DFT results

Formula, Symmetry, System, Method, Remark, Result
orthorhombic ScPd, Cmcm, "(001) face, 8.9 Å film", PET-OMat-S (machine-learned potential), -, surface formation energy 1.25 J/m^2
Cu3Au-type PtNi₃, -, -, r²SCAN+rVV10, -, net μ_spin per cell 22.76 Bohr magnetons; maximum local spin moment 0.874 Bohr magnetons
monoclinic Ag₈Al₃, C2/m, "neutral Ag vacancy (V_Ag) (site 2 of 4), 33-atom cell, Al-rich", MS1, doubtful: it includes the strain energy of another functional's geometry, defect formation energy 0.70 eV
monoclinic Ta₅Cu, C2/m, -, EAM (force field), doubtful: it relaxed to a cell whose proportions differ from the given one's by over 8%; without LO-TO splitting, top zone-centre optical mode 190 cm⁻¹
Ir4RhAl5, P4/mmm, "(110) surface, 8.5 Å film", DFT (r2SCAN), -, work function φ 5.13 eV
tetragonal La₂RhIn₈, P4/mmm, -, PBEsol+SOC, "doubtful: the average over energy may be far from the value at the Fermi level itself, and can even change the other way", electronic density of states near the Fermi level (within about 0.4 eV) 0.420 states/eV per atom
orthorhombic NaC, Immm, "Mg dopant on a Na site (Mg_Na), 1 in 16", AM05, -, theoretical largest gap near EF 3.188 eV; theoretical energy gap between occupied and unoccupied states 0.000 eV
monoclinic Ga₂Si₂O₇, C2/m, -, DFT (r2SCAN), doubtful, directional harmonic mean hole mass ⟨1/mh*⟩⁻¹ 1.598 m0
rhombohedral InAlTe₃, R3m, -, rVV10, -, E_form -0.26 eV per atom
cubic IrNiCuAl, F4̄3m, "(110) face, 8.2 Å film", BEEF-vdW, -, work function φ 5.05 eV
orthorhombic BaCu₂HfSe₄, I222, "(001) face, 4.2 Å film", DFT (PBEsol), -, theoretical band-gap energy 2.18 eV
cubic YB₆, Pm3̄m, "vanadium dopant on an Y site, 1 in 8", PBEsol+DMFT, -, largest long-lived d-shell local moment in the paramagnetic state 2.793 Bohr magnetons; maximum short-time (τ = 0) d-shell moment 3.067 Bohr magnetons
tetragonal Mg₅Ag₄Cu, P4/mmm, -, PET-OMat-S (machine-learned potential), without LO-TO splitting, top zone-centre optical mode 257 cm⁻¹
LaIrGeN, -, "(100) thin film, about 10 Å thick (on the ordered crystal's own axes), with Co for the outermost Ir", DFT (PBEsol), -, electronic density of states near the Fermi level (within about 0.2 eV) 0.503 states/eV per atom; spin polarisation of the electronic states near the Fermi level -19.01 %; maximum local spin moment 0.688 Bohr magnetons
orthorhombic In₅Ge, Cmmm, -, MACE-MPA-0 (machine-learned potential), without LO-TO splitting, top zone-centre optical mode 122 cm⁻¹
monoclinic LiAuP₂, Cc, "Cu dopant on an Au site (Cu_Au), 1 in 10", r²SCAN+SOC, -, theoretical largest gap near EF 0.410 eV; theoretical energy gap between occupied and unoccupied states 0.410 eV
trigonal Ga₄Al₂N₅As, P3m1, "O dopant on a N site (O_N) (site 5 of 5), 1 in 15", hybrid DFT (HSE06), -, electronic density of states near the Fermi level (within about 0.4 eV) 0.115 states/eV per atom
orthorhombic Ti₄AlCNO, Imm2, -, MACE-MPA-0 (machine-learned potential), -, E_form -1.50 eV per atom
rhombohedral ZnOsF₆, R3̄, "Nb dopant on an Os site (Nb_Os), 1 in 4", DFT (r2SCAN), "doubtful: the run may have ended in a false, metastable or unconverged electronic or spin state", electronic density of states near the Fermi level (within about 0.4 eV) 0.366 states/eV per atom; spin polarisation of the electronic states near the Fermi level -73.46 %; maximum local spin moment 1.057 Bohr magnetons
cubic ordered Ba₀.₅Sr₀.₅Al₂, F4̄3m, "neutral Ba vacancy (V_Ba), 24-atom cell", DFT (r2SCAN), -, mean radial displacement of the defect's first coordination shell (positive outward) -0.060 angstrom; maximum change in position of a host atom 0.173 angstrom
rhombohedral Zn₁₁CdS₂Se₁₀, R3, far pair, Stillinger-Weber (force field), doubtful: the cell isn't fully relaxed, energy of the pair relative to the two isolated defects 0.026 eV
tetragonal YScSb, P4/nmm, -, MACE-MPA-0 (machine-learned potential), -, VRH shear modulus G 42.42 GPa; Young's modulus E in the Hill approximation 106.1 GPa; elastic stiffness constant C11 108.5 GPa; elastic stiffness constant C12 60.88 GPa; elastic stiffness constant C13 39.02 GPa; elastic stiffness constant C33 142.1 GPa
Ge2SeTe, Pmc21, "sheet, 3 layers", GW (G0W0 from r²SCAN), "doubtful: the cells may differ in a second way, such as a distortion that only some of them made, so their differences needn't come from the stated change", theoretical band-gap energy 0.56 eV
tetragonal WPdNi₆, P4/mmm, "neutral Pd vacancy (V_Pd), 32-atom cell", PBEsol+DMFT, -, largest long-lived d-shell local moment in the paramagnetic state 0.373 Bohr magnetons; maximum short-time (τ = 0) d-shell moment 1.045 Bohr magnetons